Simulation summary

When ordered ZnSe₀.₂₅S₀.₇₅ [R3m, rhombohedral] (temperature: 300, mass of: Zn, mass: 112.4) is calculated with Boltzmann equation in the hybrid HSE06, with Zn's mass set to 112.4, the share of the lattice thermal conductivity that is tunnelling between modes at 300 K by the Boltzmann equation in HSE06, with one element's mass changed is 1.00 %, the share of the heat-carrying phonons' scattering that is by four-phonon collisions at 300 K by the Boltzmann equation in HSE06, with one element's mass changed is 17.0 %, the free path beyond which half of the heat is carried at 300 K by the Boltzmann equation in HSE06, with one element's mass changed is 379.3 nm, the lattice thermal conductivity along a at 300 K by the Boltzmann equation in HSE06, with one element's mass changed is 20.91 W/(m K), the lattice thermal conductivity along b at 300 K by the Boltzmann equation in HSE06, with one element's mass changed is 20.91 W/(m K) and the lattice thermal conductivity along c at 300 K by the Boltzmann equation in HSE06, with one element's mass changed is 18.98 W/(m K).
We ran Boltzmann equation in the hybrid HSE06, with Mg's mass set to 65.4 on adelite (CaMg(AsO₄)(OH)) (temperature: 300, mass of: Mg, mass: 65.4) and found that its share of the lattice thermal conductivity that is tunnelling between modes at 300 K by the Boltzmann equation in HSE06, with one element's mass changed is 20.48 %, its share of the heat-carrying phonons' scattering that is by four-phonon collisions at 300 K by the Boltzmann equation in HSE06, with one element's mass changed is 8.1 %, its free path beyond which half of the heat is carried at 300 K by the Boltzmann equation in HSE06, with one element's mass changed is 16.0 nm, its lattice thermal conductivity along a at 300 K by the Boltzmann equation in HSE06, with one element's mass changed is 2.42 W/(m K), its lattice thermal conductivity along b at 300 K by the Boltzmann equation in HSE06, with one element's mass changed is 2.14 W/(m K) and its lattice thermal conductivity along c at 300 K by the Boltzmann equation in HSE06, with one element's mass changed is 2.72 W/(m K).
We ran Boltzmann equation in the hybrid HSE06, with Lu's mass set to 91.2 on LuOF [P21/c] (temperature: 300, mass of: Lu, mass: 91.2) and found that its share of the lattice thermal conductivity that is tunnelling between modes at 300 K by the Boltzmann equation in HSE06, with one element's mass changed is 5.43 %, its share of the heat-carrying phonons' scattering that is by four-phonon collisions at 300 K by the Boltzmann equation in HSE06, with one element's mass changed is 7.5 %, its free path beyond which half of the heat is carried at 300 K by the Boltzmann equation in HSE06, with one element's mass changed is 18.2 nm, its lattice thermal conductivity along a at 300 K by the Boltzmann equation in HSE06, with one element's mass changed is 5.64 W/(m K), its lattice thermal conductivity along b at 300 K by the Boltzmann equation in HSE06, with one element's mass changed is 7.24 W/(m K) and its lattice thermal conductivity along c at 300 K by the Boltzmann equation in HSE06, with one element's mass changed is 8.70 W/(m K).
When Mg₂GaSbN₄ [Pmn2₁, orthorhombic] (temperature: 300, mass of: Ga, mass: 114.8) is calculated with Boltzmann equation in the hybrid HSE06, with Ga's mass set to 114.8, the share of the lattice thermal conductivity that is tunnelling between modes at 300 K by the Boltzmann equation in HSE06, with one element's mass changed is 0.28 %, the share of the heat-carrying phonons' scattering that is by four-phonon collisions at 300 K by the Boltzmann equation in HSE06, with one element's mass changed is 2.6 %, the free path beyond which half of the heat is carried at 300 K by the Boltzmann equation in HSE06, with one element's mass changed is 331.1 nm, the lattice thermal conductivity along a at 300 K by the Boltzmann equation in HSE06, with one element's mass changed is 80.80 W/(m K), the lattice thermal conductivity along b at 300 K by the Boltzmann equation in HSE06, with one element's mass changed is 48.20 W/(m K) and the lattice thermal conductivity along c at 300 K by the Boltzmann equation in HSE06, with one element's mass changed is 61.61 W/(m K).
When TlYTe₄ [P4/nbm, tetragonal] (temperature: 300, mass of: Tl, mass: 39.0) is calculated with Boltzmann equation in the hybrid HSE06, with Tl's mass set to 39, the share of the lattice thermal conductivity that is tunnelling between modes at 300 K by the Boltzmann equation in HSE06, with one element's mass changed is 13.73 %, the share of the heat-carrying phonons' scattering that is by four-phonon collisions at 300 K by the Boltzmann equation in HSE06, with one element's mass changed is 13.7 %, the free path beyond which half of the heat is carried at 300 K by the Boltzmann equation in HSE06, with one element's mass changed is 13.7 nm, the lattice thermal conductivity along a at 300 K by the Boltzmann equation in HSE06, with one element's mass changed is 1.29 W/(m K), the lattice thermal conductivity along b at 300 K by the Boltzmann equation in HSE06, with one element's mass changed is 1.29 W/(m K) and the lattice thermal conductivity along c at 300 K by the Boltzmann equation in HSE06, with one element's mass changed is 0.31 W/(m K).
We ran Boltzmann equation in the hybrid HSE06, with Bi's mass set to 40 on BiGaTeO6 [P312] (temperature: 300, mass of: Bi, mass: 40.0) and found that its share of the lattice thermal conductivity that is tunnelling between modes at 300 K by the Boltzmann equation in HSE06, with one element's mass changed is 4.95 %, its share of the heat-carrying phonons' scattering that is by four-phonon collisions at 300 K by the Boltzmann equation in HSE06, with one element's mass changed is 4.9 %, its free path beyond which half of the heat is carried at 300 K by the Boltzmann equation in HSE06, with one element's mass changed is 23.3 nm, its lattice thermal conductivity along a at 300 K by the Boltzmann equation in HSE06, with one element's mass changed is 7.27 W/(m K), its lattice thermal conductivity along b at 300 K by the Boltzmann equation in HSE06, with one element's mass changed is 7.27 W/(m K) and its lattice thermal conductivity along c at 300 K by the Boltzmann equation in HSE06, with one element's mass changed is 5.53 W/(m K).
We ran Boltzmann equation in the hybrid HSE06, with Mg's mass set to 121.8 on trirutile magnesium antimonate (temperature: 300, mass of: Mg, mass: 121.8) and found that its share of the lattice thermal conductivity that is tunnelling between modes at 300 K by the Boltzmann equation in HSE06, with one element's mass changed is 1.00 %, its share of the heat-carrying phonons' scattering that is by four-phonon collisions at 300 K by the Boltzmann equation in HSE06, with one element's mass changed is 4.0 %, its free path beyond which half of the heat is carried at 300 K by the Boltzmann equation in HSE06, with one element's mass changed is 108.9 nm, its lattice thermal conductivity along a at 300 K by the Boltzmann equation in HSE06, with one element's mass changed is 24.42 W/(m K), its lattice thermal conductivity along b at 300 K by the Boltzmann equation in HSE06, with one element's mass changed is 24.42 W/(m K) and its lattice thermal conductivity along c at 300 K by the Boltzmann equation in HSE06, with one element's mass changed is 26.47 W/(m K).
We ran Boltzmann equation in the hybrid HSE06, with Ge's mass set to 220 on Zn2GeO4 [R-3] (temperature: 300, mass of: Ge, mass: 220.0) and found that its share of the lattice thermal conductivity that is tunnelling between modes at 300 K by the Boltzmann equation in HSE06, with one element's mass changed is 6.05 %, its share of the heat-carrying phonons' scattering that is by four-phonon collisions at 300 K by the Boltzmann equation in HSE06, with one element's mass changed is 8.6 %, its free path beyond which half of the heat is carried at 300 K by the Boltzmann equation in HSE06, with one element's mass changed is 81.7 nm, its lattice thermal conductivity along a at 300 K by the Boltzmann equation in HSE06, with one element's mass changed is 4.76 W/(m K), its lattice thermal conductivity along b at 300 K by the Boltzmann equation in HSE06, with one element's mass changed is 4.76 W/(m K) and its lattice thermal conductivity along c at 300 K by the Boltzmann equation in HSE06, with one element's mass changed is 8.87 W/(m K).
We ran Boltzmann equation in the hybrid HSE06, with Hf's mass set to 91.2 on Sr₂Hf₇O₁₆ [R-3, rhombohedral] (temperature: 300, mass of: Hf, mass: 91.2) and found that its share of the lattice thermal conductivity that is tunnelling between modes at 300 K by the Boltzmann equation in HSE06, with one element's mass changed is 12.55 %, its share of the heat-carrying phonons' scattering that is by four-phonon collisions at 300 K by the Boltzmann equation in HSE06, with one element's mass changed is 3.9 %, its free path beyond which half of the heat is carried at 300 K by the Boltzmann equation in HSE06, with one element's mass changed is 35.1 nm, its lattice thermal conductivity along a at 300 K by the Boltzmann equation in HSE06, with one element's mass changed is 5.57 W/(m K), its lattice thermal conductivity along b at 300 K by the Boltzmann equation in HSE06, with one element's mass changed is 5.57 W/(m K) and its lattice thermal conductivity along c at 300 K by the Boltzmann equation in HSE06, with one element's mass changed is 6.52 W/(m K).